Simulation summary

* Si3N4 (silicon nitride), N PKA, β-Si3N4 structure, off the threefold axes, bonded to 3 Si, 182-atom cell at 0 K, kicked along [-0.17 0.03 0.14 1], 56° from pointing at a bonded neighbour, on a line that passes 1.4 Å from the Si atom 1.0 Å ahead, one trajectory after a recoil of 20.6 eV: HSE06 on r2SCAN geometries (remark: not checked against measurements) potential energy over the perfect crystal's (at the trajectory's highest frame) 16.45 eV
* Al2O3 (alumina), O PKA, corundum structure, bonded to 4 Al, 190-atom cell at 0 K, kicked about 3° off [0001], 49° from pointing at a bonded neighbour, on a line that passes 0.3 Å from the O atom 4.3 Å ahead, one trajectory after a recoil of 35.7 eV: r2SCAN molecular dynamics potential energy over the perfect crystal's (at 28.11 fs) 22.38 eV, potential energy over the perfect crystal's (at 41.17 fs) 25.81 eV, potential energy over the perfect crystal's (at 63.27 fs) 24.27 eV, potential energy over the perfect crystal's (at 94.27 fs) 22.37 eV, potential energy over the perfect crystal's (at 141.71 fs) 20.79 eV, potential energy over the perfect crystal's (at 209.09 fs) 19.27 eV
* ordered Si0.5Ge0.5 (F-43m), Si PKA, bonded to 4 Ge, 144-atom cell at 0 K, kicked along [-1 -0.72 0.65], 11° from pointing at a bonded neighbour, on a line that passes 0.5 Å from the Ge atom 2.4 Å ahead, one trajectory after a recoil of 20.6 eV: PBEsol on r2SCAN geometries (remark: not checked against measurements) potential energy over the perfect crystal's (at the trajectory's highest frame) 14.03 eV
* GaAs (gallium arsenide) (F-43m), As PKA, bonded to 4 Ga, 144-atom cell at 0 K, kicked about 3° off [111], 68° from pointing at a bonded neighbour, on a line that passes 2.1 Å from the Ga atom 4.2 Å ahead, one trajectory after a recoil of 11.9 eV: PBEsol on r2SCAN geometries (remark: not checked against measurements) potential energy over the perfect crystal's (at the trajectory's highest frame) 9.04 eV
* Si (silicon) (Fd-3m), Si PKA, bonded to 4 Si, 144-atom cell at 0 K, kicked along [-0.17 -0.23 1], 39° from pointing at a bonded neighbour, on a line that passes 1.5 Å from the Si atom 1.8 Å ahead, one trajectory after a recoil of 20.6 eV: DFT-r2SCAN (remark: not checked against measurements) potential energy over the perfect crystal's (at the trajectory's highest frame) 17.63 eV
* SiC (P63mc), recoiling C atom, 4H polytype, on one of the polytype's inequivalent sites, bonded to 4 Si, 192-atom cell at 0 K, kicked about 3° off [11-20], 36° from pointing at a bonded neighbour, on a line that passes 0.2 Å from the C atom 3.1 Å ahead, one trajectory after a recoil of 20.6 eV: PBEsol on r2SCAN geometries (remark: not checked against measurements) potential energy over the perfect crystal's (at the trajectory's highest frame) 16.18 eV
* MgO (magnesium oxide) (Fm-3m), O PKA, bonded to 6 Mg, 184-atom cell at 0 K, kicked along [0.59 -0.85 -1], 46° from pointing at a bonded neighbour, on a line that passes 0.8 Å from the Mg atom 3.5 Å ahead, one trajectory after a recoil of 35.7 eV: DFT-r2SCAN (remark: not checked against measurements) potential energy over the perfect crystal's (at the trajectory's highest frame) 27.37 eV
* AlN (aluminum nitride) (P63mc), N PKA, wurtzite structure, bonded to 4 Al, 192-atom cell at 0 K, kicked along [-1 0.57 0.43 0.55], 33° from pointing at a bonded neighbour, on a line that passes 1.0 Å from the Al atom 1.6 Å ahead, one trajectory after a recoil of 20.6 eV: r2SCAN molecular dynamics potential energy over the perfect crystal's (at 2.71 fs) 2.60 eV, potential energy over the perfect crystal's (at 3.42 fs) 4.19 eV, potential energy over the perfect crystal's (at 5.84 fs) 9.24 eV, potential energy over the perfect crystal's (at 7.79 fs) 9.01 eV, potential energy over the perfect crystal's (at 12.09 fs) 9.96 eV, potential energy over the perfect crystal's (at 17.88 fs) 13.60 eV
* C (carbon) (Fd-3m), C PKA, bonded to 4 C, 184-atom cell at 0 K, kicked along [-0.04 -0.73 1], 35° from pointing at a bonded neighbour, on a line that passes 0.4 Å from the C atom 2.5 Å ahead, one trajectory after a recoil of 27.1 eV: PBEsol on r2SCAN geometries (remark: not checked against measurements) potential energy over the perfect crystal's (at the trajectory's highest frame) 22.18 eV